formula & symmetry & theory & result \\
\hline
GdBa$_2$TlTe$_4$ & Fmm2 & r2SCAN+rVV10 & volume 39.2 Å³ per atom \\
IrNiCo$_2$Fe$_4$ & P4/mmm & r2SCAN & magnetic moment 2.23 μB per atom \\
Ca2CdSb2 & Cmc21 & HSE06 & magnetic moment 0.00 μB per atom \\
MgLu$_2$BaO$_5$ & Immm & HSE06 & calculated band gap 4.42 eV \\